First-principles data

[DFT (PBEsol)] Ge3Si3C8 (R3m): calculated widest gap near the Fermi level = 0.445 eV, calculated gap between filled and empty levels = 0.445 eV
[DD-RSH-CAM] HgRb6S4 (P63mc), Br-on-S substitution (BrS) (8-fold site), 1/16 substitution: calculated widest gap near the Fermi level = 2.511 eV, largest spin moment on one atom = 0.033 μB
[r2SCAN meta-GGA] BiCu2LaO2Se2 (P4mm), Cd-on-Bi substitution (CdBi), 1/4 substitution: calculated widest gap near the Fermi level = 1.087 eV, calculated gap between filled and empty levels = 0.000 eV
[BLYP] Sb2STe2, sheet: calculated widest gap near the Fermi level = 0.842 eV, calculated gap between filled and empty levels = 0.842 eV